Calculated properties

- Sr2RaF6(100) slab (space group I4/mmm), 8.4 Å thick: DFT (r2SCAN) surface energy σ 0.5 J/m2
- rhombohedral dibismuth triselenide, scandium substitutional on bismuth (Sc_Bi), 7.14% Sc substitution: r2SCAN+rVV10 unit-cell parameter a 4.125 Å, c-axis length 29.28 Å, average distance from the impurity site to the 6 nearest atoms 2.757 Å, per-atom volume change ΔV/V0 -0.887 %